[DD-PBE0 on HSE06 geometries] sapphire (Al2O3), vacancy on the O sublattice neighboring a substitutional Cl impurity at the O site, charge 0, spin 1/2, about C1 symmetry, nucleus: Cl with 4 Al at 2.17 to 2.33 Å, part of the defect, 2.27 Å from the atom with the most spin (remark: the isotropic part lacks core polarization): isotropic part of the ³⁵Cl hyperfine interaction = 15.8 MHz, A_aniso(³⁵Cl) (A∥ = A_iso + 2A_aniso) = 0.97 MHz
[HSE] 4H-SiC, substitutional Cl impurity at the C site, 4H polytype, charge +2, spin 1/2, on the hexagonal site of C, about Cs symmetry, nucleus: Cl with 4 Si at 2.26 to 2.50 Å, part of the defect, 2.5 Å from the atom with the most spin (remark: the isotropic part lacks core polarization; in a test radical the isotropic part was over 25% off the all-electron value): isotropic part of the ³⁵Cl hyperfine interaction = 66.9 MHz, A_aniso(³⁵Cl) (A∥ = A_iso + 2A_aniso) = 1.78 MHz
[r2SCAN on HSE06 geometries] diamond (C), Cl on a lattice site, charge +2, spin 1/2, about C3v symmetry, nucleus: Cl with 4 C at 1.73 to 2.05 Å, part of the defect, 2.05 Å from the atom with the most spin (remark: the isotropic part lacks core polarization; in a test radical the isotropic part was over 25% off the all-electron value): isotropic part of the ³⁵Cl hyperfine interaction = 77.7 MHz, A_aniso(³⁵Cl) (A∥ = A_iso + 2A_aniso) = 27.0 MHz